Calculated properties

compound	space group	system	method	result
Zn₄SSe₂Te	P3m1	+2.4% equibiaxial strain in (0001)	revPBE	mean electron mass 0.12 m_e
TbAs	I4/mmm	-	DFT-PBE	net moment 0.0 μB/atom
Zr₃CaBa₂O₉	Cmmm	-	DFT (r2SCAN)	computed band gap 3.8 eV
Y₂MgC₂	P6̄m2	-	PET-OMat-S (machine-learned potential)	volume 18 Å³/atom